{"formula": "cyclo[CCH(O)CH2CH2CCHCHCH] surface species on rhodium (100)", "xc": "r²SCAN+rVV10//rev-vdW-DF2", "remark": "the same calculation in rev-vdW-DF2 missed its lab check", "formation energy (gas-phase references: H2O, CH4, H2) [eV]": 7.35}